First-principles data

1. monoclinic PbZrBa2O6 (C2/m, No. 12): r2SCAN meta-GGA electron effective mass m* 0.37 m0
2. PdNi2In (P4/mmm), +2% biaxial strain in the (001) plane: r²SCAN-L D(E) averaged from about 0.2 eV below to about 0.2 eV above EF 0.853 states/eV per atom, average electron speed at the Fermi level 2.678 10⁵ m/s, spin polarisation near the Fermi level -60.08 %, highest spin magnetic moment among all atomic sites 0.335 μ_B
3. K2NiF4-type Ca2GeO4, +1.5% strain applied along the [110] axis: vdW-DF-cx E_strained − E_unstrained 1.688 meV atom⁻¹, longitudinal stress in uniaxial tension (+) or compression (−) 3.031 GPa
4. orthorhombic Ag3PSe4 (Pmn21, No. 31), (001) in-plane biaxial strain of -3%: PET-OMat-S+D3(BJ) (machine-learned potential) atomic volume 22.9 Å³ per atom